When the (001) facet of monoclinic americium(II) iodide (AmI2) (#14) (film thickness 7.6 Å) is calculated with r²SCAN (remark: doubtful: it includes the strain energy of another functional's geometry), the surface energy γ is 0.3 J m⁻².

When the (11-20) facet of trigonal tantalum hemicarbide (Ta2C) (#162) (film thickness 10.7 Å) is calculated with r²SCAN, the surface energy γ is 3.8 J m⁻².

When tetragonal FeZn(110) (#123) (film thickness 10.7 Å) is calculated with HSE (remark: doubtful: it includes the strain energy of another functional's geometry), the surface energy γ is 1.6 J m⁻².

We ran GGA-PBEsol on tetragonal AgCoZr4(110) (#123) (film thickness 4.5 Å) and found that its surface energy γ is 1.7 J m⁻².

When the (010) surface of Mg4La2PtPd (Amm2) (4.3 Å film) is calculated with WC (remark: doubtful: it includes the strain energy of another functional's geometry), the surface energy γ is 1.1 J m⁻².

We ran r²SCAN on cubic CuGaGe(110) (#216) (film thickness 6.1 Å) and found that its surface energy γ is 0.9 J m⁻².

When hexagonal B4HfTa(11-20) (#191) (film thickness 9.3 Å) is calculated with GGA-PBEsol, the surface energy γ is 3.1 J m⁻².

When monoclinic V9W(010) (#11) (film thickness 8.4 Å) is calculated with r2SCAN+SOC (remark: doubtful: it includes the strain energy of another functional's geometry), the surface energy γ is 2.7 J m⁻².